First-principles data

planar-constrained hexagonal h-AlN with 4.17% of the cations replaced by Zn and 4.17% by Ge, relaxed lattice parameters and positions (zero stress), one Al44Zn2Ge2N48 SQS, no configurational averaging by PBEsol (remark: not checked against measurements) → lattice constant a 3.303 Å, lattice constant c 4.186 Å
hexagonal lanthanum oxide, nearest-neighbor Y_La–V_O pair, charge -1, spin 1/2, on the O site with 6 La at a mean 2.73 Å, about C1 symmetry, nucleus: La with 7 O at 2.35 to 2.83 Å, 3.84 Å from the atom with the most spin by DD-PBE0 on HSE06 geometries (remark: this charge is never the stable one; the defect's images may have set the spin's place) → net spin on the atom (in its Voronoi cell) 0.069 electrons
B1 magnesium oxide, nearest-neighbor B_Mg–B_Mg pair, charge 0, atom: Mg with 6 O at 1.97 to 2.13 Å and 1 B at 2.48 Å, 2.5 Å from the defect by HSE06 ΔSCF on r2SCAN geometries (remark: such values missed their lab check, which had only other elements; the frozen core may make Mg's shifts 10 to 20% too large) → core-level Mg 2p binding-energy shift (relative to the perfect crystal) -0.24 eV
adsorbate-free Al(111) surface, ordered monolayer of the phosphonic acid C12H24F3O3P (R-PO(OH)2 → RPO3H* + ½ H2, R = 12,12,12-trifluorododecyl) by BEEF-vdW on rev-vdW-DF2 geometries (remark: this kind of calculation missed its lab check) → packing density with the lowest energy per molecule (out of 3.63, 4.15 and 4.84) 3.63 molecules/nm²
formation of OsO3(OH)F from OsO4 and HF via gas-phase addition by transition-state theory with Eckart tunneling on ωB97M-V//ωB97X-D3(BJ) (remark: not checked against measurements; may be far slower at low pressure) → log10 of the reaction probability per collision (100 °C, high-pressure limit) -15.4, log10 of the reaction probability per collision (200 °C, high-pressure limit) -12.9, log10 of the reaction probability per collision (300 °C, high-pressure limit) -11.3, log10 of the reaction probability per collision (400 °C, high-pressure limit) -10.1
(30-32)[1-210] STGB in hcp Hf by PBEsol + spin-orbit coupling + Landauer transport (remark: the same calculation in r2SCAN missed its lab check) → specific resistance 2.70 fΩ m², mean electron reflection probability 57.9 %, Landauer conductance per area 0.2149 ×10¹⁵ S/m²
amorphous indium gallium zinc oxide with an atomic ratio of In:Ga:Zn = 2:1:2, Zn atom (bonded to 4 O; to 5 O without the defect; 3.11 Å from the defect) at interstitial H (charge -1; as a hydroxyl; nearest metals Ga at 2.3 Å, Zn at 2.4 Å, In at 2.9 Å, Zn at 3.1 Å and In at 3.3 Å) by r2SCAN (remark: such values missed their lab check; a learned potential made the glass; the structure isn't a minimum in HSE06; metals trap two of the electrons, and in HSE06 such forms are almost never as stable as charge +1; includes a lasting rearrangement of the glass) → quadrupole coupling C_Q of ⁶⁷Zn 21.0 MHz, field-gradient asymmetry η 0.65
4H-silicon carbide, nearest-neighbor Ti_Si–O_i pair, 4H polytype, charge -2, on the Si site with 4 C at 1.88 to 1.89 Å, atom: O with 3 Si at 1.77 to 1.80 Å, 1 Ti at 1.90 Å and 3 C at 2.29 to 2.31 Å, part of the defect by r2SCAN → Bader charge of O (ground state) -1.60 e
zincblende gallium phosphide (space group F-43m), nearest-neighbor Cd_Ga–H_i pair, charge -1, spin 1/2, about C3v symmetry, nucleus: Ga with 4 P at 2.34 to 2.36 Å, 4.89 Å from the atom with the most spin, mean of 3 alike by DD-PBE0 on HSE06 geometries (remark: this charge is never the stable one) → net spin on the atom (in its Voronoi cell) 0.005 electrons
gaseous MnCp(CO)2(PF3)⁻, doublet, anion of: dicarbonyl(cyclopentadienyl)(trifluorophosphine)manganese by ωB97X-D3(BJ) → Hirshfeld spin population on each carbonyl ligand -0.06, Hirshfeld spin population on the trifluorophosphine ligand 0.06
hydroxyl-covered (0001) face of alpha-Al2O3 with 15.3 bridged OH groups/nm², band of the O-H stretch of hydrogen-bonded OH bonded to two Al (the higher in wavenumber of 2 such; one mode per cell) at the reacting site before the step O-H* + O-Hf(OH)3* → (O)2Hf(OH)2* + H2O (earlier: HfCl4 binds at O-H and loses Cl as HCl, then H2O replaces the grafted group's Cl with OH, releasing HCl (three times)), lateral cell size 1.4 nm² by PBEsol (remark: not checked against measurements; rough, from few k-points) → infrared intensity (per cell, summed over both in-plane directions) 180 km/mol
wurtzite aluminum nitride (space group P63mc), nearest-neighbor Si_Al–N_i pair, charge -1, spin 1/2, about C1 symmetry, nucleus: N with 3 Al at 1.84 to 1.95 Å and 1 Si at 1.85 Å, 1.85 Å from the atom with the most spin by r2SCAN on HSE06 geometries (remark: this charge is never the stable one) → net spin on the atom (in its Voronoi cell) 0.070 electrons
H2O2-driven scission of the Hf–O bond of Hf(OH)3–OAl(OH)2(H2O), a cluster model of doped or mixed HfO2, in aqueous solution without O–O scission, 3 additional explicit waters, etchant concentration 1 mol/L, via initial coordination of the entering group to the metal by ωB97M-V/SMD//B3LYP-D4 (remark: this method missed its lab check; includes the metal's uptake of water; the metal may hold too few waters; forms with a further bridge, which can be much lower, were left out) → electronic energy of the product complex relative to the separated reactants -154.6 kJ/mol
α-AlF3(11-20) surface, reaction Al* + TMEDA(g) → Al(TMEDA)* (TMEDA = tetramethylethylenediamine) at a top Al atom (originally bonded to 5 F), lateral cell area of 1.39 nm² by RPBE//r2SCAN+rVV10 (remark: not checked against measurements) → reaction energy of the ligand's uptake -0.84 eV
the reaction HI* → H* + I* on Ru(0001) precovered with 2.9 tmm per nm², 1.02 nm² cell, tmm: trimethylenemethane by RPBE//rev-vdW-DF2 (remark: the clean surface's value is doubtful; it binds differently on the clean surface) → energy of the transition state less that on the clean surface, both relative to the gas 1.39 eV
amorphous gallium-zinc oxide (1:5 Ga:Zn), O atom (bonded to 4 Zn; 3.72 Å from the defect) at an O vacancy (charge 0; the missing O was bonded to 1 Ga and 2 Zn; nearest metals Ga at 1.5 Å, Zn at 1.5 Å, Zn at 2.2 Å, Zn at 3.2 Å and Zn at 3.6 Å) by r2SCAN (remark: not checked against measurements; a learned potential made the glass; with the core hole its sign may differ) → initial-state O 1s binding-energy shift (relative to its element's mean in the defect-free film) -0.08 eV, initial-state O 1s binding-energy shift (relative to the same atom without the defect) -0.03 eV